Calculated properties

Formula; Space group; Functional; Volume [Å³/atom]
tetragonal ZrAgSi; I4/mmm; MACE-MPA-0 (machine-learned potential); 17.9